According to r²SCAN, MgSc2S4 [C2/m] has a ρ of 2.81 g/cc, an E$_{hull}$ (compound itself excluded from the hull) of 29 meV per atom and a cohesive energy of 5.12 eV/atom.